Computed values

Within GGA-PBEsol, the point defect Y_Bi^0 in Bi1 K2 S4 Y1 [P2/m, No. 10] (vs. pure elements, 32 atoms/cell) is found to have a formation energy of -4.42 eV.
Within r²SCAN, the point defect Ge_Te^0 (site 1 of 5) in Ge8 S3 Te5 [Pm, No. 6] (vs. pure elements, 32 atoms/cell) (remark: doubtful: it includes the strain energy of another functional's geometry) is found to have a formation energy of 1.23 eV.